DFT results

β-phase Ga2O3(010) surface after hydroxylation, with areal densities of 5.8 nm⁻² for terminal OH and 5.8 nm⁻² for bridging OH, reaction O-GaEt2* + O3 → O-GaEt(CH2CH2-OOOH)* (oxidant's insertion; following O-H* + GaEt3 → O-GaEt2* + C2H6; the grafted Ga is bonded to one O and one OH of the surface), 1.37 nm² supercell by HSE06-D3(BJ)//r2SCAN+rVV10 (remark: not checked against measurements; an electron probably moves on adsorption; the surface has already gained unpaired spins) → adsorption energy before reaction (negative if bound) -1.14 eV
interstitial C near the interface of nitrided SiO2 on the polar faces of 4H-SiC, 5.9 Å into the 4H-SiC from interface 1, the Si face, (0001), of 4H-SiC against nitrided SiO2, bonded to 1 C + 2 Si at charge +2, bonded to 1 C + 3 Si at charge -2 by HISS (remark: one site in one model; its rebonding leaves an atom further out short of a bond; the same calculation in HSE06 missed its lab check) → transition level above valence band of 4H-SiC (0/-1) 2.82 eV, transition level above valence band of 4H-SiC (-1/-2) 2.97 eV
amorphous In-Ga oxide (In:Ga = 1:2), Ga atom (bonded to 5 O; 3.85 Å from the defect) at an O vacancy (charge 0; the missing O was bonded to 3 In and 1 Ga; nearest metals In at 1.7 Å, Ga at 2.1 Å, In at 2.3 Å, In at 2.4 Å and Ga at 3.0 Å) by r2SCAN (remark: not checked against measurements; a learned potential made the glass; with the core hole its sign may differ) → initial-state Ga 1s binding-energy shift (relative to its element's mean in the defect-free film) -0.14 eV, initial-state Ga 1s binding-energy shift (relative to the same atom without the defect) 0.17 eV
molybdenum interstitial in amorphous Na2Si2O5, net charge +2, mean of the cells by r2SCAN+rVV10 on r2SCAN geometries (remark: not checked against measurements; a learned potential made the glass; a lower path may be missing) → barrier to migrate 10 Å from its lowest site 2.36 eV
hydroxylated wurtzite ZnO(0001) surface with 5.6 OH per nm² in bridge sites, surface O atom (bonded to N of the adsorbate; 1.4 Å above the adsorbate-free surface's top heavy atom) beside reacted NF3 (split into NO (with O from the slab, on O) and 3 × F (on Zn)), coverage = 0.92/nm2 by r2SCAN+rVV10 (remark: the slab has an unscreened polarization field; other products may be lower) → bond length O-N (to the adsorbate) 1.17 Å
H diffusion along the Ir(111)/Ti-terminated TiN(111) coincidence interface, surface cell ratio 16:13, misorientation 13.9°, ε1 = 0.8% and ε2 = 0.8% in TiN by PBEsol (remark: the same calculation in r2SCAN missed its lab check; an idealized interface) → energy of the substitutional H above the most stable state of H there 1.10 eV, energy of the interstitial H above the most stable state of H there 0.00 eV
free monolayer of h-BN, one impact of a neutral 50 eV Ar atom, incident at 75° from the normal, on a line that passes 1.94 Å from N at the top and 1.56 Å from B at the top, slab at 0 K, at the moment of the greatest force on the projectile by r2SCAN+rVV10 on r2SCAN geometries (remark: not checked against measurements; one trajectory, not a mean) → potential energy (relative to the slab at rest and the projectile far away) 2.94 eV
Nb(CH3)3Cl + CH3Cl abstraction channel of the gas-phase Nb(CH3)3Cl2 + CH3 reaction by ωB97X-D3(BJ) → Hirshfeld charge on the Nb in the first product 0.73 e, C-Cl distance (new bond in the second product) 1.77 Å, C-Cl Mayer bond order (new bond in the second product) 0.97, Hirshfeld charge on the C in the second product -0.08 e
Sb at the Mo(110)/Ru(0001) coincidence interface, solute at the most open Mo position (substitutional), 1.05 nm² per solute, 15:16 matched surface cells, 24.7° in-plane twist, 3% and 0.9% strain on Ru by r2SCAN (remark: not checked against measurements; an idealized interface, with no sites tried inside the Ru) → segregation energy from a substitutional site in bulk Mo (negative if bound) -0.51 eV
non-crystalline In–Ga–Zn oxide with [In]:[Ga]:[Zn] = 1:2:1, Ga atom (bonded to 5 O; 2.51 Å from the defect) at interstitial H (charge -1; as a hydroxyl; nearest metals Ga at 2.2 Å, Zn at 2.4 Å, Zn at 2.5 Å, Ga at 2.5 Å and Zn at 2.6 Å) by r2SCAN (remark: such values missed their lab check; a learned potential made the glass; metals trap two of the electrons, and in HSE06 such forms are almost never as stable as charge +1; includes a lasting rearrangement of the glass) → quadrupole coupling C_Q of ⁷¹Ga 9.0 MHz, field-gradient asymmetry η 0.69
α-cristobalite SiO2(101) with 4.9 single silanols per nm², band of the antisymmetric C-H stretch of CH3 bonded to C (2 modes per cell) at the reacting site after the step O-H* + Hf(MeCp)2Me(OMe) → O-Hf(MeCp)Me(OMe)* + MeCpH, 1.6 nm² cell by PBEsol (remark: not checked against measurements; the product may have lower forms) → infrared intensity (per cell, field normal to the surface) 0.9 km/mol
a 5-atom Fe cluster on monolayer 1T-HfS2, lowest form found, unreacted with the surface by rev-vdW-DF2 (remark: the same calculation in r2SCAN+rVV10 missed its lab check; a cluster reacted with the surface in this method; the flat form isn't level) → binding energy per atom against isolated adatoms (positive if bound) -0.32 eV, energy to detach one atom as an isolated adatom -0.62 eV, energy per atom relative to the bulk metal 1.47 eV, binding energy per atom against free atoms (positive if bound) 3.56 eV
TiSi2 (space group Cmcm), Pd on Ti's site, rich limits set by the pure elements or spontaneous vacancies, ignoring other compounds by RPBE on r2SCAN geometries (remark: not checked against measurements) → solution energy (Ti-rich, Pd from bulk Pd) 2.18 eV, solution energy (Si-rich, Pd from bulk Pd) 0.81 eV
a single Co adatom on Cu(100) with Pt in a quarter of its top layer by transition-state theory on r2SCAN+rVV10 (remark: not checked against measurements; the added element's arrangement is assumed; the prefactor is assumed, and may be tenfold off) → rate per path of exchange with a surface atom (25 °C) 7.9e-05 s⁻¹, rate per path of exchange with a surface atom (100 °C) 0.18 s⁻¹, rate per path of exchange with a surface atom (250 °C) 1200 s⁻¹, rate per path of exchange with a surface atom (400 °C) 150000 s⁻¹
decomposition of surface-bound N2H4 to surface-bound NH2NH and H on Ru(0001) with 2.9 coadsorbed CH2CHCH2 per nm², slab cell with a surface area of 1.02 nm² by RPBE//rev-vdW-DF2 → activation barrier from the adsorbed reactant 0.79 eV, reverse activation barrier from the separately adsorbed products 1.46 eV, energy of the transition state less that on the clean surface, both relative to the gas 0.65 eV
near-interfacial V_O in model 2 of an amorphous HfO2/SiO2 bilayer, both layers amorphous, 0.3 Å into the amorphous HfO2 from interface 1, total charge 0, reaction: the O vacancy + H2 → 2 H on its cations by r2SCAN (remark: one path at one site in one model; the H2 is bound to the site; may include a change elsewhere in the stack; the start was held apart, and is no minimum; a doubtful saddle; no saddle lies above both ends; not checked against measurements) → forward barrier 0.00 eV
polar Pca2₁ phase of HfO2 with 3.12 cat.% Y and 3.12 cat.% P, cell and ions relaxed to zero stress, single Hf30YPO64 SQS cell by HSE06 (remark: not checked against measurements) → Hill bulk modulus 198 GPa, Hill shear modulus 102 GPa
transition state for diffusion of O into the Mo/Si-terminated tetragonal MoSi2(110) surface, 5.6 oxygen adatoms per square nanometer (3 per cell), all left on the surface but the most weakly bound, which is between its best surface site and its best buried site no deeper than 2.15 Å by rev-vdW-DF2 (remark: the saddle leads to a state with another adatom moved) → height of O above the clean surface's top atoms -0.17 Å, distance from O to the nearest Si 1.75 Å, distance from O to the nearest other O of the layer 2.43 Å, Bader charge of O -1.39 e
Ru_5 supported on CH3-passivated Si(111), every top-layer Si atom capped by a single CH3, no reaction with the surface by rev-vdW-DF2 (remark: the same calculation in r2SCAN+rVV10 missed its lab check; may include a change of the surface itself; an atom lies within the surface; the lowest form lies wholly beneath the top layer; the two forms lie at unlike depths, so it's no preference of shape; the flat form isn't level) → energy of the heaped or upright form less the flat-lying form 12.66 eV
AlN, N_i-Hf_Al, charge 0, atom: Hf with 6 N at 2.03 to 2.86 Å, part of the defect by r2SCAN ΔSCF (remark: such values missed their lab check, which had only other elements; the frozen core may make Hf's shifts 10 to 20% too large) → core-level Hf 4f binding-energy shift (relative to Hf on Al's site at charge +1) -1.17 eV, initial-state part of the Hf 4f shift (relative to Hf on Al's site at charge +1) -1.14 eV, final-state (screening) part of the Hf 4f shift (relative to Hf on Al's site at charge +1) -0.03 eV
cubic Al (space group Fm-3m), I_i center, host Al forced off its site and replaced there by I, exposed to 1 bar HI + 1 bar H2, compound formation suppressed by PBEsol on rescaled r2SCAN geometries (remark: not checked against measurements; the small cell strains the interstitial, raising its energy) → log10 of the solubility in I atoms per host atom (100 °C) -76.0, log10 of the solubility in I atoms per host atom (400 °C) -43.8, log10 of the solubility in I atoms per host atom (800 °C) -28.8
extra W atom in methyl-doped organosilicate glass (SiCOH) at one CH3 to three Si, for q = 0, averaged over cells with only the lowest-energy site of each counted by PBEsol on r2SCAN geometries (remark: not checked against measurements; the glass is a bond-switching model) → solution energy (against bulk W) 5.79 eV, solution energy (against a free W atom) -3.36 eV
aqueous cleavage of the Si-N bond of Si(SiH3)3-NHSiH3 (a cluster model of silicon-rich nitride) by HF with H3O⁺, explicit solvation by 3 extra waters, 1 molar etchant in preassociated form, associative channel by ωB97M-V/C-PCM//B3LYP-D4 (remark: this method missed its lab check; no saddle was found, so a constrained structure stands in for it) → Gibbs energy of the second transition state relative to the separated reactants (Si-N breaks, 25 °C) 6.3 kJ/mol
cubic ordered Mg0.125Zn0.875Se (space group F-43m), Ba_Mg center, ordered alloy by DD-RSH-CAM → distance from the Ba atom to its nearest neighbour, Se (charge +2) 2.98 Å, displacement of the Ba atom from the lattice site (charge +2) 1.65 Å, distance from the Ba atom to its nearest neighbour, Se (charge +1) 2.91 Å, displacement of the Ba atom from the lattice site (charge +1) 0.90 Å, distance from the Ba atom to its nearest neighbour, Se (charge 0) 2.92 Å, displacement of the Ba atom from the lattice site (charge 0) 0.84 Å
O-covered Ir(111) at a coverage of 5.2 O atoms/nm², starting from the clean surface, 0.76 nm² supercell by r2SCAN+rVV10 (remark: this method missed its lab check on level shifts) → work function 6.03 eV, change in work function from the unmodified surface 0.38 eV
pristine GaN(10-10), ordered monolayer of the phosphonic acid C8H19O3P (R-PO(OH)2 → RPO3H* + H*, R = octyl, H* on a surface anion), molecular coverage 2.43 nm⁻², 2 per periodic cell by r2SCAN+rVV10 on rev-vdW-DF2 geometries (remark: not checked against measurements; protons moved, so the layer isn't quite the equation's product) → reaction energy per molecule (from the uncoated surface and the gas, negative if favourable) -6.02 eV
Zn at the Rh(111)/3C-SiC(111) coincidence interface with Si-terminated SiC, 1 solute per 0.75 nm², 4:3 surface unit cell match, twist angle 30°, SiC strain 0.7% and 0.7% by r2SCAN (remark: this method missed its lab check; an idealized interface, with no sites tried inside the SiC; the conductor would break within itself first) → Rice-Wang change in the work of separation per solute atom (negative if embrittling) (solute on the Rh fracture surface) -0.40 eV, change in the work of separation per area (solute on the Rh fracture surface) -0.09 J/m²
gas-phase ion-pair formation e⁻ + NbF5(NMe3) → NbF4(NMe3)⁺ + F⁻ + e⁻ by ωB97M-V//ωB97X-D3(BJ) (remark: not checked against measurements) → thermochemical threshold energy at 0 K 8.90 eV
alpha-Al2O3 (space group R-3c), As_O center, spin-polarized, total moment 0 μB at charge state +3 and 1 μB at charge state +2, not the lowest-energy structure but a metastable one at charge state +3 by HISS (remark: it has rearranged away from the named sites; one charge is never the lowest (negative U); from an extrapolated curve; such barriers missed their lab check, and real ones can be far lower) → classical capture barrier from the configuration-coordinate curves (electron capture at charge +3) 2.16 eV
cubic Mo (space group Im-3m), randomly distributed substitutional V on Mo sites, c = 25.0/100 per lattice site, no phonons, direction-averaged by LDA + Kubo-Greenwood on PBEsol geometries → residual resistivity 5.1 μΩ cm, residual resistivity per defect concentration 0.20 μΩ cm per % of sites
amorphous InZnO_x (In/Zn = 1/2), O atom (bonded to 2 In and 1 Zn; 3.77 Å from the defect) at an O vacancy with two H 4.3 Å away (charge 0; as two H on metals; the missing O was bonded to 4 In; the metals nearest to the vacant site are In at 2.2 Å, In at 2.7 Å, In at 2.7 Å, In at 2.9 Å and Zn at 3.0 Å) by r2SCAN (remark: such values missed their lab check; a learned potential made the glass; includes a lasting rearrangement of the glass) → quadrupole coupling C_Q of ¹⁷O 4.01 MHz, field-gradient asymmetry η 0.08
atomic I on Al-terminated RuAl(100) with 5.6 I per nm² preadsorbed, supercell area of 1.07 nm² by optB88-vdW//rev-vdW-DF2 (remark: the same calculation in rev-vdW-DF2 missed its lab check on clean surfaces) → adsorption energy (negative if bound) -2.46 eV, change in adsorption energy from the clean surface (positive if weaker) 0.69 eV